We ran r2SCAN on SrY$_2$Se$_3$ in P$\bar{3}$m1 and found that its TCR at 300 K is 0.35 % per K, its electrical resistivity at 77 K is 14 micro-ohm cm, its 8 nm wire resistivity at 300 K along the best of three axes is 78 micro-ohm cm, its current-weighted electron mean free path at 300 K is 4.4 nm, its Drude momentum relaxation time at 300 K is 7.1 fs and its electron thermal conductivity k$_e$ at 300 K (WF law) is 9.9 W/m·K.
We ran r2SCAN on LaOs$_2$Si$_2$ in I4/mmm and found that its TCR at 300 K is 0.37 % per K, its electrical resistivity at 77 K is 3.0 micro-ohm cm, its 8 nm wire resistivity at 300 K along the best of three axes is 22 micro-ohm cm, its current-weighted electron mean free path at 300 K is 9.0 nm, its Drude momentum relaxation time at 300 K is 15 fs and its electron thermal conductivity k$_e$ at 300 K (WF law) is 39 W/m·K.